Simulation summary

HSE06 run on orthorhombic As2 Ta1 W1 (Amm2) (remark: doubtful: it includes the strain energy of another functional's geometry) finished: formation energy from the elements = -0.22 eV/atom
LDA run on tetragonal Ga2 Hf2 W1 (P4/mbm), (100) face, film 6.9 angstroms in thickness finished: electronic DOS in a window of about ±0.2 eV centered on the Fermi energy = 0.757 states/eV per atom
GAM run on tetragonal Al1 Pt3 (P4/mbm), Mg-for-Al substitution (Mg(Al)), on 1 of 8 sublattice sites (remark: doubtful: it includes the strain energy of another functional's geometry) finished: substitutional energy = 0.87 eV
r2SCAN+rVV10 run on Fe5Rh (C2/m), (100) surface, 12.9 Å film finished: electronic DOS in a window of about ±0.2 eV centered on the Fermi energy = 0.533 states/eV per atom, spin polarization around the Fermi energy = -50.90 %, largest local magnetic moment (spin contribution) = 3.284 Bohr magnetons
MACE-MPA-0 (machine-learned potential) run on Pb2Sn8SeSTe8 (Cmmm) finished: vt (polycrystal) = 1.734 km/s, Debye temperature from elastic constants = 181.3 K
MN15 run on tetragonal As4 Hg1 Mg1 Sn2 (I-4) finished: calculated widest DOS gap near the Fermi level EF = 1.323 eV, calculated energy gap between occupied and unoccupied states = 1.323 eV
PBEsol run on monoclinic Co1 S4 Ti2 (C2/m), (001) face, film 5.1 angstroms in thickness finished: γ_surf = 1.64 J m-2
PBEsol run on InVO4-I, P-for-O substitution (P(O)) (site 1 of 5), on 1 of 32 sublattice sites finished: total spin magnetic moment of the cell = 1 Bohr magnetons, largest local magnetic moment (spin contribution) = 0.315 Bohr magnetons